{"compound": "intermetallic Fe8Co2Ga", "space_group": "C2/m, #12", "method": "r2SCAN", "shear modulus G [GPa]": 88, "Young's modulus E [GPa]": 225}
{"compound": "Bi3SbTe6", "space_group": "P21/m", "system": "interstitial Al", "method": "r2SCAN+rVV10, against HSE06's band edges", "deepest defect transition level, from the nearer of the VBM and CBM [eV]": 0.07}
{"compound": "thortveitite-type As2Mg2O7", "space_group": "C2/m, #12", "method": "HSE06", "computed minimum direct energy gap [eV]": 5.56}
{"compound": "zinc beryllium oxide Zn26BeO27", "space_group": "F-43m, #216", "system": "(1 1 0) surface plane", "method": "r2SCAN", "surface energy σ [J/m²]": 1.1}
{"compound": "intermetallic Mn2Pd3", "space_group": "I4/mmm, #139", "system": "(1 0 5) surface plane, slab: large", "method": "learned potential, on a structure that it relaxed and DFT didn't", "E_ads(O) from an ML potential on its own relaxed geometry without DFT relaxation [eV]": 0.02}
{"compound": "intermetallic TiW3", "space_group": "Immm, #71", "system": "(1 1 4) surface plane", "method": "r2SCAN", "surface energy σ [J/m²]": 3.4}
{"compound": "Sr2SnS4", "space_group": "Ama2", "method": "HSE06", "computed minimum direct energy gap [eV]": 3.60, "computed E_g (with SOC) [eV]": 3.56}
{"compound": "B8C31Cu8IrN32", "space_group": "P1, #1", "method": "r2SCAN", "formation enthalpy [eV/atom]": 0.3}
{"compound": "strontium gallium oxide Sr3Ga2O6", "space_group": "R-3m, #166", "method": "HSE06", "computed band gap E_g [eV]": 4.4}
{"compound": "Hf3Co8Ga", "space_group": "R3m", "method": "r2SCAN", "ρ_calc [g cm⁻³]": 11.25, "E_compound − E_competing phases [meV atom⁻¹]": 58, "cohesive energy per atom [eV/atom]": 5.23, "total DOS at the Fermi energy [per eV per atom]": 0.87}
{"compound": "intermetallic LiSc16Co24Ir7", "space_group": "C2/m, #12", "method": "r2SCAN", "site magnetic moment (max.) [μB]": 1.66, "magnetization [T]": 0.00, "absolute spin polarisation at the Fermi level [%]": 0.00, "energy advantage of parallel spin alignment over the best alternative arrangement [meV per magnetic atom]": -9}
{"compound": "intermetallic LaAl12", "space_group": "I4/mmm, #139", "method": "r2SCAN", "formation enthalpy [eV/atom]": -0.1}
{"compound": "bismuth copper selenide Bi4Cu4Se9", "space_group": "Pnma, #62", "method": "r2SCAN+rVV10", "shear modulus G [GPa]": 19, "Young's modulus E [GPa]": 52}
{"compound": "yttrium gallium oxide Y3GaO6", "space_group": "Cmc21, #36", "system": "(1 1 0) surface plane", "method": "band alignment in G0W0 (on r2SCAN's bands)", "G₀W₀ ionization energy (IE) of the lowest-energy facet [eV]": 6.89, "G0W0 electron affinity of the most stable surface [eV]": 0.86}
{"compound": "cubic O3PbTi", "method": "HSE06", "minimum direct CB1–CB2 splitting near the CBM (HSE06, up to 5 eV) [eV]": 0.00}
{"compound": "calcium silicide Ca2Si", "space_group": "Fm-3m, #225", "method": "the study of doping limits (r2SCAN, against HSE06's band edges)", "n-type doping limit below the CBM [eV]": -1.13, "p-type doping limit relative to the valence band maximum [eV]": 0.53}